DFT results

X2-Lu2SiO5(0 0 1), outermost layer Lu, subsurface O, from the bulk band edges by HSE06 hybrid DFT => electron affinity -0.25 eV
β-Ga2O3 in C2/m, Al on Ga's site, site 4i at 0.09 0 0.29, in the growth that favours it most by r2SCAN with HSE06 band edges => formation energy with Fermi level at valence band top (charge 0) 0.01 eV
Ru2BaGe2 in Fddd, isolated La impurity by r2SCAN meta-GGA (remark: it replaces Ba; with a chemical potential of -1.6 eV for the replaced atom) => heat of solution from its element -2.07 eV
Ga4CdP4S in R3m, Ga vacancy, Wyckoff site 3a, x = 0, y = 0, z = 0.59 by r2SCAN with HSE06 band edges (remark: further charges may be stable) => transition level above valence band (+1/0) 0.44 eV, transition level below conduction band (+1/0) 1.92 eV, transition level above valence band (0/-1) 0.61 eV, transition level below conduction band (0/-1) 1.75 eV, transition level above valence band (-2/-3) 1.33 eV, transition level below conduction band (-2/-3) 1.03 eV